Ti₇ScAs₈ in Cm by DFT-r2SCAN => crystal density 5.743 g/cm3, average nearest-neighbor distance 2.570 Å, lattice constant a 25.17 Å, unit-cell edge length b 3.663 Å, cell length c 6.346 Å, lattice parameter β (conventional cell) 104.6 degrees
In₄Zn₂Se₅S₃ in Pm by rev-vdW-DF2 => crystal density 5.072 g/cm3, average nearest-neighbor distance 2.518 Å, lattice constant a 6.925 Å, unit-cell edge length b 4.002 Å, cell length c 12.97 Å, lattice parameter β (conventional cell) 100.1 degrees
PtTi₂Cu₈ in C2/m by DFT-r2SCAN => crystal density 9.441 g/cm3, average nearest-neighbor distance 2.577 Å, lattice constant a 8.252 Å, unit-cell edge length b 3.667 Å, cell length c 9.657 Å, lattice parameter β (conventional cell) 105.8 degrees
K2Ni4TeSe3 in Amm2 by DFT-r2SCAN => crystal density 5.325 g/cm3, average nearest-neighbor distance 2.579 Å, lattice constant a 5.725 Å, unit-cell edge length b 5.736 Å, cell length c 12.87 Å, mean separation ⟨d⟩ between tellurium and its 4 closest neighbors 2.520 Å
Nb₂AgCuO₆ in P2₁ by DFT-r2SCAN => crystal density 6.478 g/cm3, average nearest-neighbor distance 1.955 Å, lattice constant a 5.612 Å, unit-cell edge length b 5.307 Å, cell length c 7.819 Å, lattice parameter β (conventional cell) 93.77 degrees
Cu₂V in Cmcm by DFT-PBEsol => crystal density 8.184 g/cm3, average nearest-neighbor distance 2.511 Å, lattice constant a 7.606 Å, unit-cell edge length b 4.534 Å, cell length c 4.190 Å, mean separation ⟨d⟩ between copper and its 10 closest neighbors 2.564 Å
MoRe₂W₂S₆Se₄ in Cm by r2SCAN+D3(BJ) => crystal density 7.857 g/cm3, average nearest-neighbor distance 2.414 Å, lattice constant a 15.79 Å, unit-cell edge length b 3.180 Å, cell length c 11.33 Å, lattice parameter β (conventional cell) 93.19 degrees
La4MoSeS2Te8 in Cm by rev-vdW-DF2 => crystal density 6.416 g/cm3, average nearest-neighbor distance 2.890 Å, lattice constant a 8.757 Å, unit-cell edge length b 8.735 Å, cell length c 12.48 Å, lattice parameter β (conventional cell) 100.1 degrees